3C-GaP, H–H complex (H_i–H_i), charge 0, atom: P with 4 Ga at 2.35 to 2.39 Å, 2.8 Å from the defect
functional: r²SCAN
Bader charge of P (ground state): -0.79 e
change in the Bader charge of P (from the perfect crystal): 0.01 e

zinc-blende InP (space group F-43m), O on P's site next to P on In's site, charge +3, atom: P with 1 O at 1.52 Å and 3 P at 2.25 Å, part of the defect
functional: r²SCAN
Bader charge of P (ground state): 1.24 e
change in the Bader charge of P (from the perfect crystal): 2.06 e